formula	system	functional	remark	result
amorphous In-Ga-Zn oxide (In:Ga:Zn = 1:4:1)	O atom (bonded to 3 Ga; 3.45 Å from the defect) at interstitial H (charge +1; as a hydroxyl; nearest metals Ga at 2.3 Å, Zn at 2.4 Å, Zn at 2.4 Å, Ga at 2.7 Å and Ga at 3.0 Å)	HSE06 on r²SCAN geometries	such values missed their lab check; a learned potential made the glass	¹⁷O QCC (C_Q) 5.74 MHz
amorphous ternary oxide containing gallium and zinc in a mole ratio of 2 to 1	O atom (bonded to 2 Ga and 1 Zn; 2.80 Å from the defect) at interstitial H (charge +1; as a hydroxyl; nearest metals Ga at 2.2 Å, Ga at 2.4 Å, Ga at 2.6 Å, Ga at 3.1 Å and Zn at 3.3 Å)	r2SCAN meta-GGA	such values missed their lab check; a learned potential made the glass	¹⁷O QCC (C_Q) 4.25 MHz; electric field gradient asymmetry parameter 0.43